We ran vdW-DF on IrLaPd (Imma, #74) (+1.5% biaxial strain in the (001) plane) and found that its N(E) within ~0.2 eV of E_F is 0.619 states/eV per atom.
We ran PBEsol on Ba2Cu6In (P-3m1) (on the lattice of Ba2Ag6In) and found that its N(E) within ~0.2 eV of E_F is 0.557 states/eV per atom.
When Al8Pd (I4/mmm, #139) is calculated with r2SCAN (remark: doubtful), the N(E) within ~0.2 eV of E_F is 0.391 states/eV per atom.
When CoHf3Sb2Zr3 (P-62m, #189) is calculated with LDA, the N(E) within ~0.2 eV of E_F is 0.809 states/eV per atom.
We ran TPSS on GePt3W2 (Cm, #8) and found that its N(E) within ~0.2 eV of E_F is 0.586 states/eV per atom.
We ran r2SCAN on BSnZr2 (R-3m, #166) and found that its N(E) within ~0.2 eV of E_F is 0.279 states/eV per atom.
We ran AM05 on Cr5Ir (P4/mmm, #123) (+3% biaxial strain in the (001) plane, other dimensions held) (remark: doubtful) and found that its N(E) within ~0.2 eV of E_F is 0.970 states/eV per atom.
When BMnSi (P21/m, #11) is calculated with r2SCAN, the N(E) within ~0.2 eV of E_F is 0.176 states/eV per atom.
When cubic BaFeO3 (-2.4% uniaxial strain along [111]) is calculated with LDA, the N(E) within ~0.2 eV of E_F is 0.251 states/eV per atom, the spin polarization near the Fermi level is -26.31 % and the largest local magnetic moment (spin contribution) is 2.730 μB.
We ran HSE06 on Au (Fm-3m) and found that its N(E) within ~0.2 eV of E_F is 0.231 states/eV per atom and its average v_F is 16.60 10⁵ m/s.
When Al4PtRu3 (R-3m, #166) is calculated with r2SCAN+rVV10, the N(E) within ~0.2 eV of E_F is 0.311 states/eV per atom.
When BaCo2Ge (P63/mmc, #194) is calculated with HSE06, the N(E) within ~0.2 eV of E_F is 0.263 states/eV per atom, the spin polarization near the Fermi level is 5.28 % and the largest local magnetic moment (spin contribution) is 2.015 μB.
We ran r2SCAN-L on AlMo4Ti5 (P4/mmm, #123) and found that its N(E) within ~0.2 eV of E_F is 1.350 states/eV per atom.
When MnRu3 (Pmmn, #59) (+2.4% biaxial strain in the (001) plane) is calculated with PBEsol, the N(E) within ~0.2 eV of E_F is 0.963 states/eV per atom, the energy relative to the unstrained structure is 28.89 meV per atom and the average in-plane stress (tensile positive) is 14.71 GPa.
We ran r2SCAN on ZrTiVN3 (P3m1) (-4.5% biaxial strain in the (11-20) plane, other dimensions held) and found that its N(E) within ~0.2 eV of E_F is 0.463 states/eV per atom, its energy relative to the unstrained structure is 99.14 meV per atom and its average in-plane stress (tensile positive) is -38.34 GPa.
We ran BLYP on CoHf4 (Ibam, #72) and found that its N(E) within ~0.2 eV of E_F is 1.164 states/eV per atom.
When Cd8Pt (I4/mmm, #139) is calculated with PBEsol, the N(E) within ~0.2 eV of E_F is 0.337 states/eV per atom.
We ran r2SCAN+rVV10 on MoSe4Ta (C2/m, #12) (on the lattice of ZrTaSe4) and found that its N(E) within ~0.2 eV of E_F is 0.648 states/eV per atom.
When Fe4Ga3Zn (R-3m, #166) (-2.4% uniaxial strain along [1-100], other dimensions held) is calculated with PBEsol, the N(E) within ~0.2 eV of E_F is 1.160 states/eV per atom, the spin polarization near the Fermi level is -74.20 %, the largest local magnetic moment (spin contribution) is 1.256 μB and the applied uniaxial stress (σ > 0 for tension) is -8.999 GPa.
When SiV (Fm-3m, #225) is calculated with MS2, the N(E) within ~0.2 eV of E_F is 0.916 states/eV per atom, the average v_F is 4.022 10⁵ m/s and the energy per atom referenced to the P213 structure is 507.3 meV per atom.
When Ge2HfPd2 (I4/mmm, #139) is calculated with PBEsol, the N(E) within ~0.2 eV of E_F is 0.510 states/eV per atom.
We ran WC on AsAuSe (P21/m, #11) (at 3 GPa) (remark: doubtful) and found that its N(E) within ~0.2 eV of E_F is 0.389 states/eV per atom.
We ran PBEsol on Cd2SSnTe2 (Imm2, #44) (on the lattice of SnGe2STe2) and found that its N(E) within ~0.2 eV of E_F is 0.213 states/eV per atom.
We ran PBEsol on Ti3Mo2 (R-3m) and found that its N(E) within ~0.2 eV of E_F is 1.274 states/eV per atom.